vdW-DF2 gives S substituting for N (site 4 of 4) in ScAl5N6 (space group R3) (1 in 12) (remark: doubtful: the moment doesn't fit the electron count, so bands are partly filled on this k-mesh) a net spin magnetisation per cell of 0.875 μ_B and a max. atomic spin moment m_s of 0.305 μ_B. HSEsol gives substitutional Ag on the Zn site in Mg3ZnO4 (space group Pm-3m) (substitution level 1/4) (remark: doubtful) a net spin magnetisation per cell of 0.000 μ_B and a max. atomic spin moment m_s of 0.000 μ_B. revPBE+D3 gives Al substituting for Ge in GeSi2N4 (space group P21/m) (1 in 4) (remark: doubtful) a net spin magnetisation per cell of 0.017 μ_B and a max. atomic spin moment m_s of 0.006 μ_B. r2SCAN predicts that substitutional Ge on the Al site in w-AlN (+2.4% biaxial strain in the (0001) plane, 1/36 doping) (remark: doubtful) has a net spin magnetisation per cell of 1 μ_B. PBEsol gives substitutional B on the Si site (site 1 of 2) in Si3GeO8 (space group C2) (substitution level 1/12) a net spin magnetisation per cell of 1 μ_B and a max. atomic spin moment m_s of 0.200 μ_B. PBEsol predicts that substitutional Si on the N site (next to 3 Al and 1 In) in InAlN2 (space group Cm) (biaxially strained by +1% in the ordered crystal's own (10-10) plane, 1 out of 16) has a net spin magnetisation per cell of 0.998 μ_B and a max. atomic spin moment m_s of 0.172 μ_B. r2SCAN predicts that substitutional Se on the P site in Al3PAsSb (space group P3m1) (substitution level 1/4) (remark: doubtful) has a net spin magnetisation per cell of 0.332 μ_B and a max. atomic spin moment m_s of 0.012 μ_B. RPBE predicts that substitutional In on the Zn site in BeZnSe2 (space group I-42d) (substitution level 1/8) (remark: doubtful) has a net spin magnetisation per cell of 0.110 μ_B and a max. atomic spin moment m_s of 0.022 μ_B. LDA gives a neutral Mg vacancy in MgSb2O6 (space group P42/mnm) (36-atom cell) (remark: doubtful: the moment doesn't fit the electron count, so bands are partly filled on this k-mesh) a net spin magnetisation per cell of 0.985 μ_B and a max. atomic spin moment m_s of 0.300 μ_B. PBE gives substitutional N on the O site (site 4 of 4) in MgZnW2O8 (space group P2) (substitution level 1/16) a net spin magnetisation per cell of 1 μ_B and a max. atomic spin moment m_s of 0.482 μ_B. PBEsol predicts that substitutional Cd on the Al site in Sc2InAlO6 (space group R3) (substitution level 1/4) has a net spin magnetisation per cell of 1 μ_B and a max. atomic spin moment m_s of 0.118 μ_B. rSCAN gives neutral interstitial H in chalcopyrite CuGaS2 (space group I-42d) (supercell size: 32 atoms) (remark: doubtful) a net spin magnetisation per cell of 1 μ_B. PBEsol predicts that substitutional Fe on the Ga site (site 2 of 3) in InGa3As4 (space group R3m) (substitution level 1/12) (remark: doubtful: the moment doesn't fit the electron count, so bands are partly filled on this k-mesh) has a net spin magnetisation per cell of 3.683 μ_B and a max. atomic spin moment m_s of 2.868 μ_B. r2SCAN+D3(BJ) predicts that substitutional F on the O site (next to 1 Hf and 1 Zr) in Ba2HfZrO6 (space group P4/mmm) (dopant: F, 16.7%) (remark: doubtful: the moment doesn't fit the electron count, so bands are partly filled on this k-mesh) has a net spin magnetisation per cell of 0.833 μ_B and a max. atomic spin moment m_s of 0.225 μ_B. AM05 predicts that a neutral H interstitial in WO3 (space group Pm-3m) (32-atom cell) has a net spin magnetisation per cell of 0.936 μ_B and a max. atomic spin moment m_s of 0.748 μ_B. PBE predicts that substitutional Mg on the Na site (6-fold site) in Na2FeO4 (space group Cmcm) (dopant: Mg, 8.33%) has a net spin magnetisation per cell of 11 μ_B and a max. atomic spin moment m_s of 1.099 μ_B. PBEsol predicts that substitutional Se on the Cl site (site 2 of 3) in Cs6Cl5Br (space group Cmmm) (dopant: Se, 10%) has a net spin magnetisation per cell of 1 μ_B and a max. atomic spin moment m_s of 0.343 μ_B. r2SCAN+D3(BJ)-ATM gives Sb substituting for Te in MgZn3S3Te (space group P3m1) (1 in 4) (remark: doubtful: the moment doesn't fit the electron count, so bands are partly filled on this k-mesh) a net spin magnetisation per cell of 0.556 μ_B and a max. atomic spin moment m_s of 0.098 μ_B. r2SCAN gives Ge substituting for P in In2PN (space group P-4m2) (1 in 8) (remark: doubtful) a net spin magnetisation per cell of 0.259 μ_B and a max. atomic spin moment m_s of 0.045 μ_B. r2SCAN gives substitutional In on the Pb site in altaite (PbTe) (substitution level 1/16) (remark: doubtful) a net spin magnetisation per cell of 0.472 μ_B and a max. atomic spin moment m_s of 0.095 μ_B. SCAN predicts that substitutional C on the N site (4-fold site) in MgSiN2 (space group P3m1) (substitution level 1/18) has a net spin magnetisation per cell of 1 μ_B and a max. atomic spin moment m_s of 0.365 μ_B. r2SCAN gives a neutral vacant Al site in LaAlO3 (space group I4/mcm) (supercell size: 40 atoms) a net spin magnetisation per cell of 3 μ_B and a max. atomic spin moment m_s of 0.222 μ_B. r2SCAN+rVV10 gives Re substituting for Mo in WMoS2Te2 (space group P-6m2) (under -1.6% of biaxial strain in the (0001) plane (on the ordered crystal's own axes), 1 in 4) (remark: doubtful) a net spin magnetisation per cell of 0.250 μ_B and a max. atomic spin moment m_s of 0.116 μ_B. LDA predicts that a neutral Mo vacancy in Ba2ZnMoO6 (space group Fm-3m) (40-atom cell) has a net spin magnetisation per cell of 1.997 μ_B and a max. atomic spin moment m_s of 0.219 μ_B. LDA gives a neutral vacant Si site (site 3 of 4) in SnSi4C5 (space group Cm) (supercell size: 30 atoms) (remark: doubtful: the moment doesn't fit the electron count, so bands are partly filled on this k-mesh) a net spin magnetisation per cell of 0.671 μ_B and a max. atomic spin moment m_s of 0.236 μ_B. PBE predicts that substitutional In on the Si site (site 2 of 3) in GeSi3C4 (space group P3m1) (dopant: In, 16.7%) (remark: doubtful) has a net spin magnetisation per cell of 0.209 μ_B and a max. atomic spin moment m_s of 0.099 μ_B. r2SCAN predicts that substitutional Ga on the Hf site (site 1 of 2) in HfSeS (space group P3m1) (substitution level 1/8) (remark: doubtful) has a net spin magnetisation per cell of 0.394 μ_B and a max. atomic spin moment m_s of 0.044 μ_B. PBEsol predicts that substitutional La on the Hf site (4-fold site) in Hf3TiO8 (space group Fmm2) (substitution level 1/6) has a net spin magnetisation per cell of 0.986 μ_B and a max. atomic spin moment m_s of 0.114 μ_B. PBE+D3(BJ) gives a neutral vacant Li site in a sheet of LiOH (supercell size: 24 atoms) a net spin magnetisation per cell of 1 μ_B and a max. atomic spin moment m_s of 0.510 μ_B. PBE gives substitutional Bi on the Cd site (site 2 of 2) in CdAlGaS4 (space group P2) (substitution level 1/4) (remark: doubtful) a net spin magnetisation per cell of 0.184 μ_B and a max. atomic spin moment m_s of 0.063 μ_B. PBEsol gives a neutral Ge vacancy (site 5 of 6) in Ge6Si (space group C2/m) (42-atom cell) (remark: doubtful) a net spin magnetisation per cell of 0.078 μ_B. LDA predicts that substitutional Ga on the Si site in Heusler Co2FeSi (substitution level 1/8) has a net spin magnetisation per cell of 40.22 μ_B and a max. atomic spin moment m_s of 2.577 μ_B.